Within r²SCAN, the (110) facet of CaMg2Ir (Cmcm) (d_slab = 11.7 Å) (remark: doubtful) is found to have an average DOS within approximately ±0.2 eV of the Fermi level of 0.514 states/eV per atom.
Substitutional N on the O site in Y2Sc6O (Fm-3m) (1 out of 4) was studied in r²SCAN, where its lattice parameter a equals 9.488 Å, its mean distance between the dopant and its 6 nearest neighbours equals 2.236 Å and its relative change in mean atomic volume equals 0.330 %.
Within HSE06, the (11-20) facet of InGa2AlP4 (P3m1) (d_slab = 3.9 Å) is found to have a theoretical E_g (direct) of 2.882 eV.
Within LDA, the (100) facet of Al5P2As3 (C2) (d_slab = 8.8 Å) is found to have an electron affinity χ of 4.62 eV.
Within HSE06, the (11-20) facet of Mn2Co2SiGe (P-6m2) (d_slab = 6.0 Å) (remark: doubtful: it includes the strain energy of another functional's geometry) is found to have a surface energy per unit area of 1.34 J/m².
Within HISS, a (110) film of Co2PtAl3 (about 8 Å thick (on the ordered crystal's own axes), with Ru for the outermost Al) is found to have an average DOS within approximately ±0.2 eV of the Fermi level of 0.250 states/eV per atom, a DOS spin polarization near E_F of 37.95 % and a highest spin moment of any atom of 2.117 μ_B.
Within r²SCAN+SOC, the (001) facet of ScPdSi (Pnma) (d_slab = 3.7 Å) is found to have an E_vac − E_F of 3.29 eV.
A neutral Ga vacancy in Zr6AuGa (Pm-3) (32-atom cell, from the pure elements) was studied in HSE06 (remark: doubtful: it includes the strain energy of another functional's geometry), where its E_form equals 4.41 eV.
Within PET-OMat-S (machine-learned potential), a neutral W-on-Pt antisite (site 2 of 2) in WPt3 (Pmmn) (32-atom cell, W-rich) is found to have an E_form of 0.15 eV.
Within vdW-DF3-opt1, the (010) surface of Ta3V2Mo3 (Immm) (11.2 Å film) is found to have a theoretical bandgap energy of 0.00 eV.
Within r²SCAN, the (10-10) facet of PbSnS2 (P-3m1) (d_slab = 4.7 Å) is found to have a surface energy per unit area of 0.19 J/m².
Within r²SCAN, Ir3S2 (R32) is found to have a volume of 16.0 Å³/atom.
Within PBEsol, a (001) film of LaPdGe2 (about 9 Å thick, with Lu for the outermost La) is found to have an average DOS within approximately ±0.2 eV of the Fermi level of 0.528 states/eV per atom.
The (101) surface of Ba3Cu2O6 (I4/mmm) (7.7 Å film) was studied in r²SCAN (remark: doubtful: it includes the strain energy of another functional's geometry), where its surface energy per unit area equals 0.71 J/m².
Within PBEsol, a (100) film of AgCu4Al2 (about 8 Å thick (on the ordered crystal's own axes), with Ni for the outermost Ag) is found to have an average nearest-neighbor distance of 2.469 Å, a distance between the outermost atomic planes of 6.083 Å and a substituent–host NN distance in the slab of 2.428 Å.
The (11-20) surface of CaCuAs (P-6m2) (8.1 Å film) was studied in r²SCAN, where its average nearest-neighbor distance equals 2.507 Å, its separation of the film's two opposite outermost atomic planes equals 6.178 Å and its closest atom–atom distance equals 2.274 Å.
Pt substituting for Ir in TiIrCoAl (F-43m) (1 in 8) was studied in r²SCAN+rVV10 (remark: doubtful: it includes the strain energy of another functional's geometry), where its energy of substitution equals 0.03 eV.
The (100) facet of TbScGe (I4/mmm) (d_slab = 8.4 Å) was studied in PBEsol, where its average nearest-neighbor distance equals 2.853 Å, its separation of the film's two opposite outermost atomic planes equals 6.954 Å and its closest atom–atom distance equals 2.718 Å.
Fe2AgAl3 (P4/mmm) was studied in MACE-MPA-0 (machine-learned potential), where its K_0 equals 133 GPa.
Within HSE06, the (100) facet of SrNiAs2 (Cmcm) (d_slab = 8.7 Å) (remark: doubtful: it includes the strain energy of another functional's geometry) is found to have a surface energy per unit area of 0.82 J/m².
Within r²SCAN+rVV10, CrMoRu6Al4 (Amm2) is found to have an average DOS within approximately ±0.4 eV of the Fermi level of 0.449 states/eV per atom, a DOS spin polarization near E_F of 25.56 % and a highest spin moment of any atom of 2.356 μ_B.
Substitutional Sc on the Nb site in NbS (niobium monosulfide) (P3m1) (1 out of 18) was studied in r²SCAN, where its average DOS within approximately ±0.4 eV of the Fermi level equals 0.570 states/eV per atom.
A neutral Np vacancy defect in NpSbTe (P4/nmm) (24-atom host supercell, chemical potentials taken from the elemental phases) was studied in r²SCAN (remark: doubtful: it includes the strain energy of another functional's geometry), where its E_form equals 3.96 eV.
The (100) facet of BaMg2Ga6 (Immm) (d_slab = 4.3 Å) was studied in PBEsol, where its E_vac − E_F equals 3.28 eV.